Simulation summary

Q: What does rev-vdW-DF2 give for a 3-layer stack of InSe in AbbA CaaC AbbA stacking (stacking read from the bottom up, capitals denote anions, doped in a symmetric double-gate geometry, carrier temperature 300 K, ions clamped, steps taken as upper minus lower vacuum after extrapolating each to halfway between the outermost atomic planes) (remark: the same calculation in r2SCAN+rVV10 missed its lab check)?
A: The electrostatic potential difference across the stack at a hole concentration of 3×10¹³ cm⁻² is 0.0 mV, the electrostatic potential difference across the stack at a hole concentration of 1×10¹³ cm⁻² is 0.0 mV, the electrostatic potential difference across the stack at a hole concentration of 0.3×10¹³ cm⁻² is 0.0 mV, the electrostatic potential jump in the absence of free carriers is 0.0 mV, the potential step at an n-type carrier density of 0.3×10¹³ cm⁻² is 0.0 mV and the potential step at an n-type carrier density of 1×10¹³ cm⁻² is 0.0 mV.

Task: estimate the r2SCAN+rVV10 result for multilayer WS2 (N = 4 layers) in AbA/BcB/CaC/AbA registry (stacking read from the bottom up, capitals denote anions, doped in a symmetric double-gate geometry, carrier temperature 300 K, ions clamped, steps taken as upper minus lower vacuum after extrapolating each to halfway between the outermost atomic planes) (remark: this method missed its lab check).
Answer: electrostatic potential difference across the stack at a hole concentration of 3×10¹³ cm⁻² -48.9 mV, electrostatic potential difference across the stack at a hole concentration of 1×10¹³ cm⁻² -108.9 mV, electrostatic potential difference across the stack at a hole concentration of 0.3×10¹³ cm⁻² -144.3 mV, electrostatic potential jump in the absence of free carriers -162.2 mV, potential step at an n-type carrier density of 0.3×10¹³ cm⁻² -121.3 mV and potential step at an n-type carrier density of 1×10¹³ cm⁻² -61.5 mV

Task: estimate the LDA result for a 4-layer stack of MoSe2 in AbA BcB AbA BcB stacking (sites lettered from the bottom, anions in capitals, doped by two symmetric gates, carriers at 300 K, atoms held fixed, steps are vacuum above minus below, each extrapolated to the plane midway between the outermost atoms) (remark: the same calculation in r2SCAN+rVV10 missed its lab check).
Answer: electrostatic potential difference across the stack at a hole concentration of 3×10¹³ cm⁻² -72.1 mV, electrostatic potential difference across the stack at a hole concentration of 1×10¹³ cm⁻² -77.7 mV, electrostatic potential difference across the stack at a hole concentration of 0.3×10¹³ cm⁻² -73.7 mV, electrostatic potential jump in the absence of free carriers -70.2 mV, potential step at an n-type carrier density of 0.3×10¹³ cm⁻² -70.8 mV and potential step at an n-type carrier density of 1×10¹³ cm⁻² -69.3 mV